Computed values

compound  system  theory  remark  electronic adsorption energy ΔE_ads, exothermic negative [eV]
SiMe3Cl adsorbed on fluorinated β-Ga2O3(010), with 2.9 terminal F and 8.7 bridging F per nm²  coverage 0.73 per nm², intact  HSE06-D3//r2SCAN+rVV10  not checked against measurements; the surface is metastable, as it has a lower form; at best metastable, as a reacted form is lower in r2SCAN+rVV10  -1.00
dicobalt hexacarbonyl tert-butylacetylene adsorbed on Ge(100)-(2×1), with one H on each dimer atom  adsorbed without dissociation, 0.78/nm²  ωB97M-V//r2SCAN+rVV10  not checked against measurements  -0.78